First-principles data

Q: What does DFT (r2SCAN) give for CaTl<sub>3</sub> (Pm-3m, #221)?
A: The DOS at E<sub>F</sub> with SOC is 0.31 per eV per atom.

Task: estimate the DFT (r2SCAN) result for CuIrZn<sub>3</sub> (C2/m, #12).
Answer: DOS at E<sub>F</sub> with SOC 0.22 per eV per atom and cohesive energy with SOC 3.10 eV atom⁻¹

Task: estimate the DFT (r2SCAN) result for Au<sub>2</sub>Sn<sub>2</sub>Sr<sub>3</sub> (C2/m, #12).
Answer: DOS at E<sub>F</sub> with SOC 0.38 per eV per atom

Task: estimate the DFT (r2SCAN) result for B<sub>2</sub>HfV (Amm2, #38).
Answer: DOS at E<sub>F</sub> with SOC 0.36 per eV per atom and cohesive energy with SOC 6.53 eV atom⁻¹

Task: estimate the DFT (r2SCAN) result for Ca<sub>4</sub>In<sub>5</sub>Pt<sub>2</sub> (P2/m, #10).
Answer: DOS at E<sub>F</sub> with SOC 0.48 per eV per atom

Task: estimate the DFT (r2SCAN) result for B<sub>2</sub>GaIr<sub>5</sub>Y<sub>2</sub> (P4/mbm, #127).
Answer: DOS at E<sub>F</sub> with SOC 0.22 per eV per atom

Task: estimate the DFT (r2SCAN) result for C<sub>2</sub>Sb<sub>3</sub>Sc<sub>6</sub> (I4/mmm, #139).
Answer: DOS at E<sub>F</sub> with SOC 0.35 per eV per atom

Task: estimate the DFT (r2SCAN) result for O<sub>2</sub>OsP<sub>2</sub>Pr<sub>2</sub>Ru (P-4m2, #115).
Answer: DOS at E<sub>F</sub> with SOC 0.20 per eV per atom

Task: estimate the DFT (r2SCAN) result for Ca<sub>2</sub>Ge<sub>3</sub>PdPt<sub>4</sub> (P-4m2, #115).
Answer: DOS at E<sub>F</sub> with SOC 0.42 per eV per atom

Task: estimate the r2SCAN+rVV10 result for Bi<sub>4</sub>In<sub>15</sub>Sn (P4/mmm, #123).
Answer: DOS at E<sub>F</sub> with SOC 0.43 per eV per atom

Q: What does DFT (r2SCAN) give for Al<sub>6</sub>Au<sub>12</sub>La (R-3m, #166)?
A: The DOS at E<sub>F</sub> with SOC is 0.24 per eV per atom.

Q: What does DFT (r2SCAN) give for AsAuN<sub>2</sub>Ti<sub>4</sub> (P-6m2, #187)?
A: The DOS at E<sub>F</sub> with SOC is 0.41 per eV per atom.